Computed values

Ag1 Al1 Cu1 in P2<sub>1</sub>/m, no. 11, (010) facet, 11.0 Å film
functional: WC
mean density of states in a window of roughly ±0.2 eV centred on E<sub>F</sub>: 0.259 states/eV per atom

Rh1 Ti1 in Cmcm, no. 63, (001) facet, 8.5 Å film
functional: HISS
mean density of states in a window of roughly ±0.2 eV centred on E<sub>F</sub>: 0.434 states/eV per atom

Mg1 Sc1 Y2, film, in (110) orientation,, about 7 Å thick
functional: r²SCAN
workfunction: 3.11 eV

PdP2S6 in C2, sheet, 2 layers
functional: rVV10
ionization potential: 6.27 eV

Ge2 Sb1 Ti5 in I4/mcm, no. 140, neutral Ti interstitial (Ti<sub>i</sub>), 32-atom cell
functional: r²SCAN
maximum displacement of a host atom from its unrelaxed position: 0.735 Å

In1 S3 Si1 in C2/m, no. 12
functional: r2SCAN+rVV10
remark: doubtful
reciprocal of the direction-averaged inverse hole effective mass: 1.008 m_e

Ba1 Se2 Zn1 in Pnma, no. 62, (001) facet, 22.8 Å film
functional: PET-MAD-S 1.6 (machine-learned potential)
surface formation energy: 0.60 J/m^2

Cs1 O2 Tl1 in R-3m, no. 166, neutral Tl vacancy defect (VTl), 28-atom cell
functional: GGA-PBEsol
total spin magnetic moment of the cell: 3 Bohr magnetons
largest on-site spin moment: 0.242 Bohr magnetons